Simulation summary

RbNaTeBr6(11-20) surface (P312) (slab thickness = 11.0 Å) was studied in HSE06, where its theoretical band gap equals 1.68 eV.

Within HSE06, K2NaAu3C6 (C2/m) is found to have a theoretical band gap of 2.40 eV.

TiCoNi2Al2 (Cmmm) was studied in HSE06, where its theoretical band gap equals 0.00 eV.

Within HSE06, PbCd2Se3(010) surface (C2/c) (slab thickness = 12.3 Å) is found to have a theoretical band gap of 1.31 eV.